{"formula": "metal-insulator-metal stack of monoclinic (010) ZrO₂ with (001) TiN electrodes and an additional oxygen dose of 5.5 × 10¹⁴ atoms/cm²", "case": "Ti atom (bonded to 5 N at 2.04 to 2.33 Å, 1 O at 2.12 Å and 1 Cl at 2.48 Å; bonded to the added Cl; in the electrode's outer plane) at interstitial Cl (2.3 Å into the monoclinic ZrO2(010) from the electrode's outer plane) in a stack", "xc": "r2SCAN ΔSCF", "remark": "atoms' shifts narrowly missed their lab check; one small model of the interface", "Ti 2p3/2 core-electron binding energy (CEBE) from the Fermi level, with one-line calibration to experiment [eV]": 455.98, "Ti 2p CLS vs. the average BE in the defect-free electrode interior [eV]": 0.93}
{"formula": "bare Ti(0001)", "case": "C atom (in C5H7O; bonded to 3 H and C; one of 2 alike) of reacted acetylacetone (enol) (split into C5H7O (on Ti), O (on Ti) and H (on Ti)), coverage 0.84 per nm²", "xc": "PBEsol ΔSCF on r2SCAN+rVV10 geometries", "remark": "its lab check passed, but had no case like this; other products may be lower", "E_B(C 1s) (E_F = 0, calibrated to one experimental line) [eV]": 284.81}